Calculated properties

bare Au(111), ordered monolayer of the carboxylic acid C9H18O2 (R-COOH → RCOO* + ½ H2, R = octyl), 3.92 molecules per nm², 2 per cell by optB88-vdW on rev-vdW-DF2 geometries (remark: not checked against measurements; noisy by about 0.05 eV; without the herringbone reconstruction) => work function Φ of the uncoated substrate 5.51 eV
bare Cu(111) surface, ordered monolayer of the thiol C2H6S (R-SH → RS* + ½ H2, R = ethyl), 3.64 molecules per nm², 1 per cell by optB88-vdW on rev-vdW-DF2 geometries (remark: not checked against measurements; noisy by about 0.05 eV) => work function Φ of the uncoated substrate 5.08 eV
bare Ru(0001) surface, ordered monolayer of the phosphonic acid C12H27O3P (R-PO(OH)2 → RPO3* + H2, R = dodecyl), 4.54 molecules per nm², 2 per cell by optB88-vdW on rev-vdW-DF2 geometries (remark: not checked against measurements; noisy by about 0.05 eV) => work function Φ of the uncoated substrate 5.32 eV
bare Ag(111), ordered monolayer of the carboxylic acid C13H26O2 (R-COOH → RCOO* + ½ H2, R = dodecyl), 5.56 molecules per nm², 2 per cell by optB88-vdW on rev-vdW-DF2 geometries (remark: not checked against measurements; noisy by about 0.05 eV) => work function Φ of the uncoated substrate 4.79 eV